With DFT (PBEsol), we obtain for ferroelectric LiNbO3 in R3c (at 6 GPa) a lowest zone-center optical phonon frequency (negative if imaginary) of 161.9 cm-1, a direction-averaged lattice contribution to the thermal conductivity at 300 K of 6.140 W m-1 K-1, a lattice contribution to the thermal conductivity normal to the c axis at 300 K of 5.640 W m-1 K-1, a κ_L,c(300 K) of 7.138 W m-1 K-1 and a κ_l,avg (300 K, no isotope scattering) of 6.154 W m-1 K-1. In the lab, LiNbO3 (R3c) at ambient pressure shows a thermal conductivity of 0.042 W/(cm K) (300 K), a thermal conductivity of 4.5 W/(m K) (single crystal, in the basal plane, 300 K) and a thermal conductivity of 4.4 W/(m K) (single crystal, along c, 300 K).
With r²SCAN+rVV10, we obtain for BaSrSn₄As₄ in P2/m (on the lattice of BaSrGe4As4) a lowest zone-center optical phonon frequency (negative if imaginary) of 67.50 cm-1.
With PET-MAD-S 1.6 (machine-learned potential), we obtain for Zr₄V₄SiGe₃ in I4mm a lowest zone-center optical phonon frequency (negative if imaginary) of 110.6 cm-1.
With SevenNet-l3i5 (machine-learned potential), we obtain for Ta₅Re in P4/mmm a lowest zone-center optical phonon frequency (negative if imaginary) of 58.93 cm-1.
Calculations on Hf₂SnSSe₅ in P3m1 (+2.4% uniaxial strain along [11-20]) with rVV10 yield a lowest zone-center optical phonon frequency (negative if imaginary) of 16.92 cm-1.
With DFT (r2SCAN), we obtain for Co₂NiGe₂ in R3m (+1.6% uniaxial strain along [11-20], other dimensions held) a lowest zone-center optical phonon frequency (negative if imaginary) of 122.0 cm-1.
Calculations on Ga4TeSeS2 in Cm (+1% biaxial strain in the (100) plane) with PET-OMAD-S+D3(BJ) (machine-learned potential) yield a lowest zone-center optical phonon frequency (negative if imaginary) of 54.14 cm-1.
Calculations on Mg₃Au₃Ge in R-3m with DFT (PBEsol) yield a lowest zone-center optical phonon frequency (negative if imaginary) of -27.53 cm-1.
Calculations on 3R-NbS₂ in R3m with rVV10 yield a lowest zone-center optical phonon frequency (negative if imaginary) of 202.8 cm-1.
With DFT (PBEsol), we obtain for YP₅ in P2₁/m (-1.6% uniaxial strain along [010]) a lowest zone-center optical phonon frequency (negative if imaginary) of 105.4 cm-1.
With DFT (PBEsol), we obtain for Sr4SbCl5 in Immm a lowest zone-center optical phonon frequency (negative if imaginary) of 47.01 cm-1.
Calculations on Be₄S₃O in P-43m with DFT (r2SCAN) yield a lowest zone-center optical phonon frequency (negative if imaginary) of 255.5 cm-1, a direction-averaged optical dielectric constant of 4.793, a n_∞ (orientational average) of 2.189 and a birefringence n_∥ − n_⊥ relative to the optic axis of 0.000.
Calculations on RbLaO₂ in R-3m with DFT (PBEsol) yield a lowest zone-center optical phonon frequency (negative if imaginary) of 62.15 cm-1, a direction-averaged lattice contribution to the thermal conductivity at 300 K of 4.484 W m-1 K-1, a lattice contribution to the thermal conductivity normal to the c axis at 300 K of 5.542 W m-1 K-1, a κ_L,c(300 K) of 2.368 W m-1 K-1 and a κ_l,avg (300 K, no isotope scattering) of 4.503 W m-1 K-1.
Calculations on FeCd2Ag in P4/mmm (+3% biaxial strain in the (001) plane) with MACE-MPA-0 (machine-learned potential) yield a lowest zone-center optical phonon frequency (negative if imaginary) of 72.03 cm-1.
With DFT (PBEsol), we obtain for In₂GeTe in I-42d (-0.8% biaxial strain in the (001) plane) a lowest zone-center optical phonon frequency (negative if imaginary) of 36.39 cm-1.
With HISS, we obtain for CaLa2SnN in P4/mmm a lowest zone-center optical phonon frequency (negative if imaginary) of 89.59 cm-1.